DFT results

Co$_{2}$Zr$_{2}$Sc$_{3}$ (No. 12), (001) slab, 22.3 Å slab by r2SCAN → work function 2.71 eV
Ga$_{2}$PdY (No. 63), neutral Pd vacancy, supercell size: 32 atoms by WC → DOS within ~0.4 eV of E$_{F}$ 0.457 states/eV per atom
PdCs$_{2}$Sb$_{2}$ (No. 63), (010) slab, 15.1 Å slab by HLE17 → electron affinity (EA) 1.84 eV
A15 tungsten, Pd at a substitutional site (12-fold site), 1 of 32 replaced by r2SCAN-L (remark: doubtful: it includes the strain energy of another functional's geometry) → substitution energy 0.56 eV
PtSn$_{2}$TiS$_{8}$ (No. 164), In incorporated on the Sn sublattice, 1 of 6 replaced by LAK (remark: doubtful: it includes the strain energy of another functional's geometry) → substitution energy 0.72 eV
Ni$_{5}$Pt$_{2}$Mn$_{3}$ (No. 47), (110) slab, 8.4 Å slab by r2SCAN → average nearest-neighbour interatomic distance 2.495 Å, slab thickness d between the centres of the outermost atoms 6.636 Å, shortest interatomic distance d$_{min}$ 2.439 Å
Ag$_{2}$Ca$_{3}$Ge$_{4}$ (No. 12), Ga incorporated on the Ge sublattice (3-fold site), 1 of 12 replaced by r2SCAN → substitution energy -0.05 eV
potassium astatide (No. 225) by TM → calculated VBM–CBM gap 3.14 eV